Simulation summary

| Crystal | Theory | Remark | SD of the minimum one-step O₂ hopping barrier across sites bordering voids (charge state 0) [eV] |
|---|---|---|---|
| O₂ molecule at an interstitial site in amorphous InGaZnO with an In:Ga:Zn ratio of 1:3:2 | HISS | a learned potential made the glass; not checked against measurements; it may sooner change its charge at most sites; a lower hop is often missed; one hop doesn't show how mobile it is; the sites that gave a value needn't be typical | 1.29 |
| an interstitial O2 molecule in amorphous In-Ga-Zn oxide (In:Ga:Zn = 4:1:1) | HSE06 (relaxed in HSE06) | a learned potential made the glass; not checked against measurements; it may sooner change its charge at most sites; a lower hop is often missed; one hop doesn't show how mobile it is; the sites that gave a value needn't be typical | 0.87 |